First-principles data

1. V₃CuAg in Cmcm: rev-vdW-DF2 (remark: doubtful: it includes the strain energy of another functional's geometry) energy relative to the composition-weighted average of V₃Ag₂ and V₃Cu₂ in their I4/mmm forms 46.24 meV atom⁻¹